Computed values

H5InO7P2 (space group No. 186); r2SCAN+rVV10; energy separation ΔE to the next valence band: 0.00 eV
AsCl2PSr4 (space group No. 10); r2SCAN+rVV10; energy separation ΔE to the next valence band: 0.01 eV
GeSe4Sr3 (space group No. 31); r2SCAN+rVV10; energy separation ΔE to the next valence band: 0.00 eV
O12P2SSn2 (space group No. 9); r2SCAN; energy separation ΔE to the next valence band: 0.00 eV
C12H7F4I2NO (space group No. 2); r2SCAN+rVV10; energy separation ΔE to the next valence band: 0.00 eV
V2O5 (vanadium(V) oxide) (space group No. 14); r2SCAN+rVV10; energy separation ΔE to the next valence band: 0.00 eV
ordered ZnSnAs0.5P1.5 (space group No. 5); r2SCAN; energy separation ΔE to the next valence band: 0.00 eV
NaAlH4 (space group Cmcm); r2SCAN; energy separation ΔE to the next valence band: 0.00 eV
InO3P (space group No. 114); r2SCAN+rVV10; energy separation ΔE to the next valence band: 0.00 eV
Ba2O6PoTh (space group No. 148); r2SCAN; energy separation ΔE to the next valence band: 1.53 eV
AgMoO6Ta (space group No. 163); r2SCAN; energy separation ΔE to the next valence band: 0.21 eV
Er2MgS4 (space group No. 227); r2SCAN; energy separation ΔE to the next valence band: 0.00 eV
Ag4I3Br (space group I-42m); r2SCAN+rVV10; energy separation ΔE to the next valence band: 0.00 eV
K3Rb3S4Te2 (space group No. 189); r2SCAN+rVV10; energy separation ΔE to the next valence band: 0.00 eV
Pb4SnPoS4 (space group R3m); r2SCAN+rVV10; energy separation ΔE to the next valence band: 0.44 eV
Sb4Sr5 (space group No. 64); r2SCAN+rVV10; energy separation ΔE to the next valence band: 0.31 eV